1. trigonal GaBNP (space group P3m1, #156), at 5 GPa: PBE0@PBE calculated min. direct gap 2.055 eV
2. rhombohedral YCu₃Te₃ (space group R-3, #148): HSE06 calculated min. direct gap 1.781 eV; vs experiment: YCu3Te3 (trigonal, P-3): band gap = 0.72 eV (thermal gap from conductivity)
3. rhombohedral GaAlO₃ (space group R-3c, #167): MACE-MPA-0 (machine-learned potential) average volume per atom 9.5 Å^3/atom
4. trigonal Ni₅Cu₃In₄ (space group P3m1, #156), -2% uniaxial strain along [0001]: PBEsol mean ε_trans 0.498 %
5. trigonal Cu₂SSe (space group P3m1, #156): PBE ΔEf -0.14 eV atom⁻¹
6. hexagonal VTaC₂ (space group P-6m2, #187): PBEsol C13 218.8 GPa, C33 505.4 GPa, C44 110.2 GPa, Hill-averaged Poisson ratio 0.302, isotropic aggregate VP 6.947 km/s, polycrystalline shear wave velocity 3.699 km/s
7. NbSSe, ultrathin sheet: PBE (remark: doubtful) work function Φ 6.01 eV
8. trigonal YInGa₂O₆ (space group P-3m1, #164): PBEsol (remark: without LO-TO splitting) ω_max(Γ) 677 cm-1
9. rhombohedral LaGaB₂O₆ (space group R3, #146): r²SCAN+rVV10 CBM effective mass 0.65 m_0
10. rhombohedral Sn₂GeSi (space group R3m, #160), +3.6% biaxial strain in the (0001) plane, other dimensions held: r²SCAN calculated bandgap 0.00 eV
11. orthorhombic BAl₃As₄ (space group Amm2, #38), +1.5% biaxial strain in the (100) plane: PBEsol lattice parameter a 3.814 angstrom, b-axis length 7.864 angstrom, cell parameter along the c axis 11.18 angstrom, D_calc 3.878 g/cm^3, nearest-neighbor distance averaged over all atoms 2.294 angstrom, minimum first-shell coordination distance d_min of B 2.170 angstrom
12. rhombohedral scandium(III) oxide (space group R-3c, #167), -1% uniaxial strain along [1-100]: PBEsol mean ε_trans 0.343 %